Calculated properties

Crystal & Symmetry & Theory & Volume [Å³ per atom] \\
\hline
Cs3Cu4Se4 & C2/m, monoclinic & PBE & 29.1 \\
Gd3Rh4As4 & Pmmm, orthorhombic & r2SCAN & 18.9 \\
CaLuPd2 & Fm-3m, cubic & PBE & 21.0 \\
Rb3K5Nb8N16 & Pc, monoclinic & r2SCAN & 18.5 \\